r2SCAN run on Au4Zn (space group I4/mmm) finished: resistivity ρ at 300 K = 7 micro-ohm cm
r2SCAN run on W2NiPt (space group Pmmm), on the lattice of W2RuPt finished: resistivity ρ at 300 K = 39 micro-ohm cm
PBEsol run on AsLu2Te (space group R3m) finished: resistivity ρ at 300 K = 34 micro-ohm cm
r2SCAN run on AlScSi (space group I4/mmm) finished: resistivity ρ at 300 K = 20 micro-ohm cm